Computed values

Q: What does rev-vdW-DF2 give for the reaction (Cp)* → cyclo[CCHCHCHCH]* + H* on Al/Cu-terminated η2-CuAl(001) (axes b < c < a) (remark: this method missed its lab check)?
A: The forward barrier Ea,fwd, referenced to the adsorbed reactant is 1.41 eV.

Task: estimate the DD-PBE0 on HSE06 geometries result for a complex of substitutional niobium on the hafnium site and substitutional yttrium on the hafnium site (NbHf–YHf) in monoclinic hafnium(IV) oxide (charge +1, spin 1/2, about C1 symmetry, nucleus: Hf with 7 O at 2.06 to 2.18 Å, 2.16 Å from the atom with the most spin) (remark: the isotropic part lacks core polarization).
Answer: A_iso(¹⁷⁷Hf) -16.9 MHz and axial part (A∥ − A_iso)/2 of the ¹⁷⁷Hf hyperfine tensor -0.66 MHz

Task: estimate the PW6B95-D3(BJ)//ωB97X-D3(BJ) result for the gas-phase abstraction ZrF4 + GeH3 → ZrF3 + GeH3F (remark: the same calculation in ωB97M-V missed its lab check on activation energies; the saddle lies below the separated products).
Answer: enthalpic barrier at 298 K from infinitely separated reactants along the doublet reaction path 75.1 kJ mol⁻¹

Q: What does ωB97X-D3(BJ) give for the gas-phase protolysis Ru(CH2CHCH2)2(cod) + CH3OH → Ru(CH2CHCH2)(CH3O)(cod) + CH3CHCH2 (cod: 1,5-cyclooctadiene)?
A: The ΔS‡(298 K, 1 bar) relative to separated reactants on the singlet surface is -166.4 J/(mol K) and the change in zero-point energy on going from the free reactants to the singlet transition state is -7.8 kJ mol⁻¹.

Task: estimate the GGA-PBEsol result for Mn substituting for Cu at the Σ5 (210)[001] symmetric tilt grain boundary in fcc Cu (one Mn atom per 0.14 nm² of boundary, pulled along its normal at 0 K with the lateral lattice held, 30-site bicrystal 3.6 Å across at its narrowest with boundaries 12 Å apart) (remark: not checked against measurements; usually a few % past an instability).
Answer: ideal tensile strength (maximum normal stress) 20.5 GPa

Q: What does r2SCAN meta-GGA give for substitutional sodium on the lead site (NaPb) in lead(II) zirconate in Pbam, #55 (4h lattice site, first shell of 8 O atoms, mean neighbour separation 2.73 Å) (remark: this charge state isn't settled)?
A: The closest sodium–oxygen distance, charge state +1 is 2.50 Å and the magnitude of the Na displacement from its lattice site for defect charge +1 is 0.20 Å.

Q: What does r2SCAN meta-GGA give for B on Si's site next to Hf on Si's site in beta-Si3N4 in P63/m (charge -1) (remark: such values missed their lab check)?
A: The N 1s XPS binding energy shift from the pristine host (initial-state approximation, one atom 3.2 Å away from the defect center) is -0.85 eV, the initial-state Si 2p core-level shift (CLS) in binding energy vs. pristine bulk, mean over 2 atoms 3.4 Å from the defect centre is -0.67 eV, the N 1s XPS binding energy shift from the pristine host (initial-state approximation, one atom 3.6 Å away from the defect center) is -0.81 eV and the initial-state Si 2p core-level shift (CLS) in binding energy vs. pristine bulk, mean over 2 atoms 4.2 Å from the defect centre is -0.61 eV.

Q: What does RPBE//r²SCAN+rVV10 give for the etch step *Zn + *OH + HF(g) + H2O(g) → *Zn-F + H2O(g) + H2O(g) (HF turning OH into H2O, with H2O as the proton's relay) on hydroxylated wz-ZnO(0001) with 5.6 bridging OH per nm² (1.08 nm² slab model) (remark: not checked against measurements; other bonds change too; the polar slab has an unscreened field)?
A: The ΣE(isolated products) − ΣE(isolated reactants) is -0.41 eV and the energy of the adsorbed products relative to the separated reactants is -1.91 eV.

Q: What does HSE06 hybrid DFT give for the As_Ga centre near the interface of Al2O3-capped In0.5Ga0.5As(110) (9.1 Å into In0.5Ga0.5As from interface 2, lower (110) face of In0.5Ga0.5As against Al2O3, site bonded to 4 As) (remark: one site in one model; this method missed its lab check)?
A: The a_iso (75As, atom with the most spin, q = +1) is 236.6 MHz.

Q: What does r2SCAN meta-GGA give for Er on Zr's site in HfZrO4 in P-1 (an ordered alloy) (remark: this charge state isn't settled)?
A: The Bader charge on Er for defect charge state q = +3 is 2.21 e.

Task: estimate the HSE06 on r²SCAN geometries result for an O atom (bonded to 1 In and 2 Ga; 3.66 Å from the defect) at interstitial H (charge -1; as a hydroxyl; nearest metals Ga at 2.3 Å, Ga at 2.5 Å, Ga at 2.6 Å, Ga at 2.7 Å and Ga at 2.9 Å) in amorphous In-Ga-O with In:Ga = 1:5 (remark: such values missed their lab check; a learned potential made the glass; metals trap two of the electrons, and in HSE06 such forms are almost never as stable as charge +1; includes a lasting rearrangement of the glass).
Answer: ¹⁷O quadrupole coupling C_Q (eQV_zz/h) 5.40 MHz

Task: estimate the r²SCAN with semicore states result for an O atom (bonded to 3 Ga at 1.86 to 1.97 Å) in amorphous In-Ga oxide (In:Ga = 1:2) (defect-free, quenched sample 3) (remark: such values missed their lab check; a learned potential made the glass).
Answer: ¹⁷O quadrupole coupling C_Q (eQV_zz/h) 6.14 MHz